First-principles data

| Crystal | Space group | Case | Functional | Remark | Energy of formation [eV] |
|---|---|---|---|---|---|
| Sn2GeSi | P3m1 | neutral Ge vacancy (next to 4 Si), 32-atom cell, from the pure elements | rev-vdW-DF2 | - | 1.5 |
| pyrite-type platinum diantimonide | Pa-3, No. 205 | neutral antimony-on-platinum antisite defect, antimony-rich, 24 atoms/cell | r2SCAN+rVV10 | doubtful: it includes the strain energy of another functional's geometry | 1.5 |
| ordered Hf0.25Zr0.75O2 | P1, No. 1 | neutral hafnium-on-zirconium antisite defect (site 3 of 3), 36-site supercell, all Δμ = 0 relative to the elemental phases | rSCAN | doubtful: it includes the strain energy of another functional's geometry | -0.3 |
| Hg3Zn2SeTe4 | Cm | neutral Zn vacancy (next to 3 Se and 1 Te), 30-atom cell, from the pure elements | PET-MAD-S 1.6 (machine-learned potential) | - | 1.9 |
| ZrTaC2 | P4/mmm | neutral Zr-on-Ta antisite, 32-atom cell, from the pure elements | PW91 | doubtful: it includes the strain energy of another functional's geometry | -0.7 |
| Lu2Si4TaNbO16 | P-4m2, No. 115 | neutral silicon vacancy defect (site 1 of 3), 24-site supercell, all Δμ = 0 relative to the elemental phases | AM05 | doubtful: it includes the strain energy of another functional's geometry | 10.5 |
| HfSnSe2Te2 | Pm, No. 6 | neutral selenium vacancy defect (next to 1 Hf and 2 Sn), 24-site supercell, all Δμ = 0 relative to the elemental phases | r2SCAN+D3(BJ) | - | 1.8 |
| ordered In0.5Al0.5N | Pmn21, No. 31 | neutral hydrogen interstitial, 32-site supercell, all Δμ = 0 relative to the elemental phases | PBE | - | 1.5 |
| Zr2HfSiO8 | Cmmm | neutral Zr-on-Hf antisite, 48-atom cell, from the pure elements | r2SCAN | - | 0.2 |
| Ge3C2S2 | P3, No. 143 | neutral carbon self-interstitial, 28-site supercell, all Δμ = 0 relative to the elemental phases | PBEsol | doubtful: the cells may differ in a second way, such as a distortion that only some of them made, so their differences needn't come from the stated change | 1.0 |
| Li2CdSiGe2 | R3m | neutral Ge-on-Si antisite, 24-atom cell, from the pure elements | PBE | - | -0.3 |
| β-Mn2V2O7 | C2/m | neutral V vacancy, 33-atom cell, from the pure elements | PBE | not the ground state; doubtful | 6.1 |
| ordered Hf0.75Zr0.25O2 | I-42m, No. 121 | neutral hafnium-on-zirconium antisite defect, 48-site supercell, all Δμ = 0 relative to the elemental phases | PBE | - | -0.1 |
| BN | - | neutral B vacancy in a sheet, 32-atom cell, N-rich | PBE | - | 7.4 |
| CaMgSi | Pnma | neutral Mg-on-Si antisite, 24-atom cell, from the pure elements | LDA | doubtful: it includes the strain energy of another functional's geometry | 2.1 |
| ordered Sn0.2Si0.3Ge0.5 | Cm, No. 8 | neutral tin vacancy defect (site 1 of 2), 30-site supercell, all Δμ = 0 relative to the elemental phases | r2SCAN | doubtful: it includes the strain energy of another functional's geometry | 1.3 |